Calculated properties

r2SCAN+rVV10 predicts that a C atom (bonded to 3 H and N; one of 4 alike) of intact adsorbed Zr(NEtMe)4 on clean (0001) surface of ruthenium (adsorbed at a surface density of 0.63 × 10¹⁴ per cm²) has a shortest C–H bond length of 1.09 Å, a distance from C to its farthest bonded H neighbor of 1.12 Å, an interatomic distance between bonded C and N atoms of 1.46 Å and a height relative to the topmost heavy atom of the surface before adsorption of 2.7 Å.
DFT (r2SCAN) gives an In atom (bonded to 4 O; 3.17 Å from the defect) at an O vacancy holding two H (charge 0; as two H on metals; the missing O was bonded to 4 In; nearest metals In at 1.9 Å, In at 2.1 Å, In at 2.4 Å, In at 2.6 Å and In at 3.4 Å) in amorphous In-Zn mixed oxide with a molar In-to-Zn ratio of 2:1 (remark: such values missed their lab check, which had only other elements; a learned potential made the glass; the sign means little, as η is near 1) a quadrupole coupling constant C_Q of ¹¹⁵In of 262 MHz and an EFG asymmetry parameter η of 0.96.
ωB97M-V//ωB97X-D3(BJ) gives the protolytic elimination of HBr from WBr5 + CH3SH to form W(CH3S)Br4 in the gas phase (remark: this method missed its lab check on transition metals' reaction enthalpies; strong spin-orbit coupling is left out) a molar reaction enthalpy Δ_rH at T = 298 K of -22.9 kJ/mol, a ΔG_r at 1 bar and 100 °C of -14.1 kJ/mol, a ΔG_r at 1 bar and 200 °C of -11.9 kJ/mol, a ΔG_r at 1 bar and 300 °C of -9.7 kJ/mol and a ΔG_r at 1 bar and 400 °C of -7.7 kJ/mol.
hybrid DFT (HSE06) predicts that an O monovacancy close to the am-SiO2/beta-Ga2O3(-201) heterointerface (1.3 Å deep in the a-SiO2 layer measured from interface 2, bonded to 2 Si) (remark: one site in one model; a metastable level; this method missed its lab check; includes rebonding) has a vertical level above valence band of β-Ga2O3 (charge 0 to +1) of 0.80 eV, an E_rel (q: 0 → +1, after the vertical transition) of 2.04 eV and an offset ΔQ of the potential energy minima in the configuration coordinate diagram, +1/0 of 17.1 amu^½ Å.
r2SCAN ΔSCF predicts that a Zn atom (neighbours O at 1.96, 1.98 and 2.00 Å; H at 1.64 Å; nearest metal Zn at 3.05 Å; 1.64 Å from the defect) at interstitial H (charge -1; as H on metal; nearest metals Zn at 1.6 Å, Zn at 1.8 Å, Zn at 3.0 Å, Zn at 3.6 Å and Ga at 3.7 Å) in a-InGaZnO (In:Ga:Zn = 3:1:2) (remark: not checked against measurements; a learned potential made the glass; usually not the lowest form at this charge; includes a lasting rearrangement of the glass; without the cell's charged background, about 0.2 eV higher per unit of positive charge) has a Zn 2p core-level shift (CLS) from the mean Zn binding energy in the pristine film of 0.06 eV.
RPBE//r2SCAN+rVV10 gives the removal of one surface atom as SiO(g) on C54-TiSi2(001), restructured from the clean surface, after adsorbing 3.8 O per nm² (surface area of 1.57 nm² per cell) (remark: not checked against measurements; a rebuilt layer, which a real surface needn't reach; an upper bound) a lowest removal energy found among the sites, with any ligands supplied by the surface of 2.63 eV.
DD-PBE0 on HSE06 geometries gives Sc on Al's site next to Y on Al's site in wurtzite AlN (space group P63mc) (charge -1, spin 1/2, about C1 symmetry, nucleus: Al with 4 N at 1.83 to 1.91 Å, 3.13 Å from the atom with the most spin) (remark: the isotropic part lacks core polarization) an isotropic component of the aluminum-27 hyperfine interaction of 19.8 MHz and a ²⁷Al anisotropic hyperfine constant b (A∥ = a + 2b) of 0.90 MHz.
HISS predicts that a normal C-O bond in the near-interface region of the SiO2/4H-SiC(1-100) stack (0.4 Å into the amorphous SiO2 from interface 1, total charge 0, reaction: C-O + H2O → C-OH + H-O) (remark: one path at one site in one model; may include a change elsewhere in the stack; more than one step, with one saddle converged; the products have a lower arrangement; not checked against measurements) has a reverse reaction barrier of 1.64 eV.
LC-ωPBE-D3(BJ)/SMD//B3LYP-D4 predicts that aqueous Si–N cleavage of the Si(OH)3-NHSiH3 cluster model of SiN_x with water as the reactant and HF as the promoter (3 additional explicit H₂O, etchant at 1 mol L⁻¹, associative reaction path) (remark: this method missed its lab check; another of the molecules may react from a side branch more easily; ωB97M-V's Si-N barriers are far below those from measured etch rates) has a Gibbs free energy of activation ΔG‡ at 25 °C for the greatest climb from the reactants or any previously reached minimum of 52.6 kJ/mol and a log10(k_Eyring/s⁻¹) per bond at 25 °C with 1 mol/L etchant of 3.6.
binary-encounter-Bethe (BEB) theory on G0W0 levels//ωB97X-D3(BJ) predicts that gaseous TaH2Cl (name: chlorodihydridotantalum) (remark: not checked against measurements) has a total electron impact ionisation cross-section at 50 eV of 9.91 Å², a total electron impact ionisation cross-section at 70 eV of 10.0 Å², a total electron impact ionisation cross-section at 100 eV of 9.46 Å², a total electron impact ionisation cross-section at 200 eV of 7.19 Å², a total electron impact ionisation cross-section at 500 eV of 4.10 Å² and a total electron impact ionisation cross-section at 1000 eV of 2.45 Å².
r2SCAN molecular dynamics gives one impact of a neutral 25 eV Ar atom on NH2/NH-bearing β-Si3N4(0001) (6.0 and 6.0 per nm² respectively) after 4.0 exchanges per nm² of NH2 for F (normal incidence, aimed 0.1 Å from the highest Si atom, on a line passing 0.54 Å from H 0.8 Å above the top and 0.95 Å from N at the top, slab at 0 K, depth measured below the host's highest atom, negative above it) (remark: one trajectory, not a mean) an instantaneous separation r between the projectile and its nearest neighbour at 1.2 fs of 2.97 Å, an instantaneous separation r between the projectile and its nearest neighbour at 7.1 fs of 2.34 Å, an instantaneous separation r between the projectile and its nearest neighbour at 13 fs of 1.76 Å, an instantaneous separation r between the projectile and its nearest neighbour at 19.1 fs of 1.48 Å, an instantaneous separation r between the projectile and its nearest neighbour at 26.2 fs of 1.94 Å and an instantaneous separation r between the projectile and its nearest neighbour at 34.8 fs of 2.16 Å.
r2SCAN ΔSCF predicts that the metal atom (of those within 4 Å) whose 1s level changes most at interstitial H (charge +1) in a-InGaZnO (In:Ga:Zn = 1:3:6) (remark: not checked against measurements; a learned potential made the glass; some sites include a lasting rearrangement of the glass) has a Ga 2p XPS BE shift variability between sites where the probed atom is Ga (1 SD, n = 6) of 0.19 eV.